First-principles data

We ran r2SCAN on HSE06 geometries on Ge on P's site in zinc-blende GaP [F-43m] (charge 0, spin 1/2, about C1 symmetry, nucleus: P with 4 Ga at 2.35 to 2.37 Å, 3.91 Å from the atom with the most spin) (remark: sensitive to the k-mesh; the isotropic part lacks core polarization) and found that its isotropic ³¹P hyperfine coupling constant is 31.7 MHz and its anisotropic part of the ³¹P hyperfine tensor, (A∥ − a_iso)/2 is 18.6 MHz.